First-principles data

Calculations on an In atom (bonded to 6 O at 2.05 to 2.28 Å) in InGaZnO4 (amorphous, quench rate = 270 K/ps) (quenched, defect-free, sample ID 4) with LAK on r2SCAN geometries (remark: such values missed their lab check, which had only other elements; a learned potential made the glass) yield a quadrupole coupling constant C_Q of ¹¹⁵In of -242 MHz.